First-principles data

r²SCAN gives a neutral As vacancy in Ba2Ca2As2O [I4/mmm] (35-atom cell, from the pure elements) a formation energy of 4.36 eV.
HSE06 gives a neutral As vacancy in SnSi2As4 [P-42m] (28-atom cell, from the pure elements) (remark: doubtful: it includes the strain energy of another functional's geometry) a formation energy of 1.74 eV.
PET-OMat-S (machine-learned potential) gives a neutral P vacancy in RbMnP [P4/nmm] (24-atom cell, from the pure elements) a formation energy of 3.43 eV.
r2SCAN+D3(BJ)-ATM predicts that a neutral Va_Sn center in monoclinic Pd4Cu3Sn2 [#12] (36-atom supercell, referenced to the pure elements) (remark: doubtful) has a formation energy of 2.29 eV.